(100)-oriented AlHg₂AgSe₄ surface [I4̄2m, #121], 15.0-Å-thick slab | PBEsol+D3 | IP 5.76 eV
(112̄0)-oriented HgCdS₂ surface [P3m1, #156], 6.2-Å-thick slab | HSE06 | IP 6.47 eV
CdZnO2 [Pna21], (010) surface, 6.9 Å film | HLE16 | IP 7.18 eV
(001)-oriented monazite-type SrSeO₄ surface, 3.5-Å-thick slab | mBEEF | IP 7.64 eV
(100)-oriented SnBa₄F₁₀ surface [I4/m, #87], 9.6-Å-thick slab | r²SCAN | IP 4.03 eV
CrInS₃, ultrathin sheet | r²SCAN | IP 6.56 eV
(100)-oriented PtNa₂Te₂ surface [Cmc2₁, #36], 7.8-Å-thick slab | PBEsol | IP 4.41 eV
BaSr3S4 [P4/mmm], (110) surface, 9.1 Å film | r²SCAN+D3(BJ) | IP 4.49 eV
(110)-oriented SnCaSr surface [F4̄3m, #216], 10.9-Å-thick slab | SCAN | IP 3.31 eV
(112̄0)-oriented SnCdS₂ surface [P6₃mc, #186], 9.9-Å-thick slab | r²SCAN | IP 5.53 eV
(112̄0)-oriented Co₂BaF₆ surface [P3̄1m, #162], 8.0-Å-thick slab | r²SCAN | IP 5.28 eV
PtSn₄S₃Se₇ [Cm, #8], ultrathin sheet, 2-layer slab | r²SCAN+rVV10 (remark: doubtful) | IP 6.29 eV
NaAlSe2 [C2/c], (010) surface, 13.2 Å film | PBEsol+D3(BJ) | IP 5.93 eV
GdO2 [C2/m], (010) surface, 5.8 Å film | PBEsol | IP 3.74 eV
Sr5N2S2 [C2/m], (010) surface, 9.7 Å film | PBEsol | IP 3.03 eV
(112̄0)-oriented Cu₂CaS₂ surface [P3̄m1, #164], 3.8-Å-thick slab | EV93 | IP 3.50 eV
(110)-oriented AgScSrSSe₂ surface [Cmcm, #63], 3.8-Å-thick slab | HISS | IP 5.40 eV
(110)-oriented La₂NSeF surface [C2/m, #12], 7.6-Å-thick slab | r²SCAN (remark: doubtful: the cells may differ in a second way, such as a distortion that only some of them made, so their differences needn't come from the stated change) | IP 3.58 eV
(110)-oriented CdNaAs surface [F4̄3m, #216], 9.2-Å-thick slab | HISS | IP 4.05 eV
K3Na2I5 [Immm], (010) surface, 3.4 Å film | r²SCAN | IP 5.94 eV
Sc₂S₃, ultrathin sheet | LDA | IP 7.10 eV
(100)-oriented β-TaNO surface [P2₁/c, #14], 14.7-Å-thick slab | r²SCAN | IP 7.06 eV
(100)-oriented Zn₄HgSTe₄ surface [Imm2, #44], 8.5-Å-thick slab | r²SCAN+D3(BJ) | IP 5.61 eV
(112̄0)-oriented RhMgRbCl₆ surface [P312, #149], 12.5-Å-thick slab | TM | IP 6.59 eV
Pb2SSe, sheet | PBEsol (remark: doubtful) | IP 4.32 eV
(112̄0)-oriented CdTlSbCl₆ surface [P312, #149], 6.8-Å-thick slab | TASK | IP 7.55 eV
(101)-oriented RhLaAsF surface [P4/nmm, #129], 3.6-Å-thick slab | HSE06 | IP 3.99 eV
ZnSnPSb [Cc], (010) surface, 12.7 Å film | HSE06 | IP 5.15 eV
SrTeF6 [C2/m], (100) surface, 13.4 Å film | TASK | IP 6.99 eV
(100)-oriented V₂WO₆ surface [P4₂/mnm, #136], 7.0-Å-thick slab | HSE12s (remark: doubtful: the run may have ended in a false, metastable or unconverged electronic or spin state) | IP 7.37 eV
Rb4Au2O [C2/m], (010) surface, 8.7 Å film | vdW-DF-cx | IP 2.51 eV
(101̄0)-oriented HfMnF₆ surface [R3̄, #148], 8.3-Å-thick slab | PBEsol+U | IP 6.59 eV